Simulation summary

PBE+D3(BJ) run on PbCdI4 (#156) finished: electron band mass = 0.51 m0
HSE06@PBE run on Zn2Sn2P3As (#5), -1% equibiaxial strain in (010) finished: calculated band gap E_g = 1.40 eV
MEAM (force field) run on MnFe2Ni3 (#123) finished: VRH shear modulus G = 68.02 GPa, Young's modulus E in the Hill approximation = 180.4 GPa, single-crystal elastic constant C11 = 315.9 GPa, single-crystal elastic constant C12 = 84.17 GPa, single-crystal elastic constant C13 = 114.8 GPa, single-crystal elastic constant C33 = 296.1 GPa
PBEsol run on orthorhombic Ba2LaCu3O7, biaxially strained by +3% in the (001) plane, cell otherwise fixed finished: mean nearest-neighbour (NN) spacing = 2.148 Å, shortest Cu–X distance (X in the first shell) = 1.856 Å, first-shell Cu bond distance (max.) = 2.145 Å
PBE run on Fe3TlSe3 (#176), opposite spins on successive (0001) layers finished: volume per atom = 21.1 Å^3/atom
GFN1-xTB (tight binding) run on Ge3C (R3m) finished: single-crystal elastic constant C33 = 197.4 GPa, single-crystal elastic constant C44 = 37.67 GPa, polycrystalline Poisson's ratio ν (Hill average) = 0.362, estimated Vickers hardness (empirical correlation) = 4.275 GPa, polycrystalline P-wave velocity = 5.058 km s⁻¹, S-wave velocity of the polycrystalline material = 2.349 km s⁻¹
WC run on MnCr2O4 (#109), +1.5% equibiaxial strain in (100) finished: highest spin moment of any atom = 4.286 μB
r2SCAN run on HfZrC2 (R-3m), +3.38% shear strain between [1-100] and [11-20] finished: D(E) averaged from about 0.2 eV below to about 0.2 eV above E_F = 0.132 states/eV per atom
PBEsol run on TiSi3C4 (P3m1) finished: calculated direct band gap = 1.364 eV
LDA run on Tl2SbBi (P-4m2), on the lattice of In2SbBi finished: calculated band gap E_g = 0.00 eV
RPBE run on Be2Cd2HgSe5 (#156) (remark: doubtful: it includes the strain energy of another functional's geometry) finished: enthalpy of formation = -0.44 eV atom⁻¹
PBE run on wurtzite InAs, pressurized to 1 GPa finished: lattice parameter a = 4.339 Å, c lattice constant = 7.130 Å, calculated density = 5.421 g/cm³, mean nearest-neighbour (NN) spacing = 2.660 Å, shortest As–X distance (X in the first shell) = 2.660 Å, first-shell As bond distance (max.) = 2.669 Å; vs experiment: InAs (wurtzite, P63mc) at ambient pressure: a = 4.274 Å; InAs (zincblende, F-43m) at ambient pressure: density = 5.67 g/cm³ (300 K)